| Crystal | System | Theory | Remark | E_DW (shear wall, FK model) [eV/nm] | γ_DW (tensile, Frenkel-Kontorova) [eV/nm] | Tensile domain-wall width w from the Frenkel-Kontorova (FK) model [nm] |
|---|---|---|---|---|---|---|
| a parallel bilayer of MoSe2 sliding from AbA BcB to AbA CaC stacking | sites lettered from the bottom, anions in capitals | r²SCAN+rVV10 | not checked against measurements | 0.870 | 1.404 | 6.55 |
| α-In₂Se₃ homobilayer (both tetrahedrally coordinated sides at the outer surfaces) switching from AbBcA BaCcB to AbBcA CbAaC by interlayer sliding | ε_biaxial = +1%, registry given bottom first, anions in caps | r²SCAN+rVV10 | not checked against measurements | 0.726 | 1.303 | 6.14 |
| a parallel bilayer of H-MoTe2 sliding from AbA BcB to AbA CaC stacking | under a vertical pressure of 4 GPa, sites lettered from the bottom, anions in capitals | optB86b-vdW | not checked against measurements; sensitive to the choice of valence shells | 1.483 | 2.375 | 3.21 |
| SnS₂ bilayer with antiparallel layers shifting laterally from AbC AcB to AbC BaC stacking order | out-of-plane pressure of 4 GPa, stacking labeled bottom to top, anions in uppercase | r²SCAN+rVV10 | not checked against measurements | 1.289 | 2.097 | 3.57 |
| parallel bilayer MoS₂ on the sliding pathway with initial state AbA BcB and final state AbA CaC | out-of-plane pressure of 2 GPa, stacking labeled bottom to top, anions in uppercase | optB86b-vdW | not checked against measurements; sensitive to the choice of valence shells | 1.246 | 2.013 | 4.78 |
| SnSe₂ bilayer with antiparallel layers shifting laterally from AbC AcB to AbC BaC stacking order | out-of-plane pressure of 1 GPa, stacking labeled bottom to top, anions in uppercase | optB86b-vdW | not checked against measurements; sensitive to the choice of valence shells | 0.969 | 1.570 | 4.02 |
| HfSe₂ bilayer with antiparallel layers shifting laterally from AbC AcB to AbC BaC stacking order | out-of-plane pressure of 4 GPa, stacking labeled bottom to top, anions in uppercase | optB86b-vdW | not checked against measurements; sensitive to the choice of valence shells | 1.076 | 1.686 | 4.16 |
| parallel bilayer WSe₂ on the sliding pathway with initial state AbA BcB and final state AbA CaC | ε_biaxial = +4%, registry given bottom first, anions in caps | DFT (LDA) | not checked against measurements | 0.988 | 1.553 | 5.11 |